HSE06 on r²SCAN geometries gives an In atom (bonded to 5 O; 3.93 Å from the defect) at interstitial H (charge -1; as H on metal; nearest metals Zn at 1.6 Å, Zn at 1.8 Å, In at 2.7 Å, In at 2.7 Å and Zn at 3.2 Å) in amorphous form of InGaZnO4 (remark: such values missed their lab check, which had only other elements; a learned potential made the glass; usually not the lowest form at this charge; includes a lasting rearrangement of the glass) a nuclear quadrupole interaction constant C_Q(¹¹⁵In) of -138 MHz.
transition-state theory on optB88-vdW//r²SCAN+rVV10 gives tricarbonyl(cycloheptatriene)molybdenum adsorbed on a full inhibitor layer of bis(dimethylamino)dimethylsilane (bound by SiMe2(NMe2)2 → SiC4H12N* + C2H6N*; 1.3 per nm²) on bare W(110) (1.48 nm² cell, gas at 10 Pa) (remark: not checked against measurements; it binds more strongly between the inhibitors; with estimated vibrations) a log10 of the equilibrium site occupancy (fraction of sites) by the intact molecule at 250 °C, neglecting reactions of -7.8.
PBE0-D3(BJ) on r²SCAN+rVV10 geometries predicts that the reaction Si-O + H2O → Si-OH + H-O of one molecule with one Si-O bond in amorphous CaMgSi2O6 network (one representative site: d(Si–O) = 1.68 Å, attacked Si neighbors 4 O, leaving O neighbors 2 Si + 1 Ca, ∠Si–O–X = 89°, 124° from this bond) (remark: barely checked against measurements; a learned potential made the glass; other bonds change too; probably about 0.2 eV too low, to judge by coupled cluster on molecules; the search is unsure in glasses with a metal; includes a lasting rearrangement of the glass) has an ETS (vs. free gas + empty glass) of 1.61 eV.
r2SCAN predicts that trigonal silicon(IV) oxide (P3121, No. 152) (low-quartz structure, tension ∥ [0001], all other σij = 0) (remark: past the first instability in r2SCAN) has a length of the most stretched Si–O bond at 47.5% tensile strain of 1.779 Å.